First-principles data

When the reaction O-H* + (O)2Ta(NMe2)3* → (O)3Ta(NMe2)2* + HNMe2 (later ligand exchange; following O-H* + Ta(NMe2)5 → O-Ta(NMe2)4* + HNMe2 and then O-H* + O-Ta(NMe2)4* → (O)2Ta(NMe2)3* + HNMe2; the grafted Ta is bonded to two O of the surface) on amorphous SiO2 with 4.1 OH per nm² (1.45 nm² cell) is calculated with r2SCAN+rVV10 (remark: one patch of a glass that a learned potential made), the highest occupied level of the slab relative to the vacuum level before the reaction is -5.45 eV, the vacuum-aligned lowest empty level of the slab before the surface reaction is -1.56 eV and the μ<sub>z</sub>(TS) − μ<sub>z</sub>(initial surface) per cell with z pointing out of the surface is 0.10 e Å.